When NiZr(BO3)2 (space group R-3, rhombohedral) is calculated with HSE06, on the structure from r²SCAN+U, the ion-clamped dielectric constant is 3.62.
We ran HSE06 on LaHfSbO6 (space group P312, trigonal) and found that its ion-clamped dielectric constant is 3.60, its lowest optical phonon frequency at Γ is 103 cm⁻¹ and its highest optical phonon frequency for q → 0 including the nonanalytic term is 696 cm⁻¹.
When Sr2La2O5 (space group Cmce, orthorhombic) is calculated with r²SCAN, the ion-clamped dielectric constant is 4.23, the lowest optical phonon frequency at Γ is 61 cm⁻¹ and the highest optical phonon frequency for q → 0 including the nonanalytic term is 553 cm⁻¹.
When GaSiO3 (space group I4_1/a, tetragonal) is calculated with r²SCAN, the ion-clamped dielectric constant is 2.75, the lowest optical phonon frequency at Γ is -6 cm⁻¹ and the highest optical phonon frequency for q → 0 including the nonanalytic term is 1181 cm⁻¹.
When hafnium(IV) silicate (space group I4_1/amd, tetragonal) is calculated with r²SCAN, the ion-clamped dielectric constant is 3.71, the lowest optical phonon frequency at Γ is 144 cm⁻¹ and the highest optical phonon frequency for q → 0 including the nonanalytic term is 1110 cm⁻¹. Measurements on HfSiO4 (phase not stated) find an electronic permittivity of 3.8.
When La4Ti3O12 (space group R-3, rhombohedral) is calculated with HSE06, the ion-clamped dielectric constant is 5.04, the lowest optical phonon frequency at Γ is 83 cm⁻¹ and the highest optical phonon frequency for q → 0 including the nonanalytic term is 772 cm⁻¹.
We ran r²SCAN on Ba3AsP2 (space group P-62m, hexagonal) and found that its ion-clamped dielectric constant is 7.14.
When calcium pyrovanadate (space group C2/m, monoclinic) is calculated with HSE06, the ion-clamped dielectric constant is 3.25, the lowest optical phonon frequency at Γ is 121 cm⁻¹ and the highest optical phonon frequency for q → 0 including the nonanalytic term is 1011 cm⁻¹.
We ran HSE06, on the structure from r²SCAN+U on nickel tungsten oxide (space group P2/c, monoclinic) and found that its ion-clamped dielectric constant is 4.94.
When Ca2MoO4 (space group Pbca, orthorhombic) is calculated with HSE06, the ion-clamped dielectric constant is 4.54, the lowest optical phonon frequency at Γ is 84 cm⁻¹ and the highest optical phonon frequency for q → 0 including the nonanalytic term is 746 cm⁻¹.
We ran r²SCAN on perovskite potassium metatantalate and found that its ion-clamped dielectric constant is 4.91, its lowest optical phonon frequency at Γ is -20 cm⁻¹ and its highest optical phonon frequency for q → 0 including the nonanalytic term is 798 cm⁻¹. Experimentally, it has an electronic permittivity of 4.592.
When Sr2LaSbO6 (space group P2_1/c, monoclinic) is calculated with HSE06, the ion-clamped dielectric constant is 3.61, the lowest optical phonon frequency at Γ is 81 cm⁻¹ and the highest optical phonon frequency for q → 0 including the nonanalytic term is 713 cm⁻¹.
When Ag2Te4O11 (space group P-1) is calculated with HSE06, the ion-clamped dielectric constant is 4.67, the lowest optical phonon frequency at Γ is 39 cm⁻¹ and the highest optical phonon frequency for q → 0 including the nonanalytic term is 821 cm⁻¹.
We ran HSE06 on La3YO6 (space group Ia-3, cubic) and found that its ion-clamped dielectric constant is 3.70, its lowest optical phonon frequency at Γ is 91 cm⁻¹ and its highest optical phonon frequency for q → 0 including the nonanalytic term is 560 cm⁻¹.
When orthorhombic CaVO3 (space group Pnma, orthorhombic) is calculated with HSE06, on the structure from r²SCAN+U, the ion-clamped dielectric constant is 6.01.
We ran r²SCAN on NdHfSbO6 (space group P312, trigonal) and found that its ion-clamped dielectric constant is 3.82, its lowest optical phonon frequency at Γ is 96 cm⁻¹ and its highest optical phonon frequency for q → 0 including the nonanalytic term is 689 cm⁻¹.